Computed values

r²SCAN+rVV10 run on BiScS3 in P21/m, (10-1) surface finished: adsorption energy (Ead) of an intact H2S molecule with the exchange-correlation functional employed = -0.78 eV
r²SCAN+rVV10 run on Ag2CdSiTeSe3 in Cm, (010) surface finished: adsorption energy (Ead) of an intact H2S molecule with the exchange-correlation functional employed = -0.87 eV
r²SCAN+rVV10 run on orthorhombic AgCdGaTe3 in C222_1, (310)-oriented surface finished: adsorption energy (Ead) of an intact H2S molecule with the exchange-correlation functional employed = -0.80 eV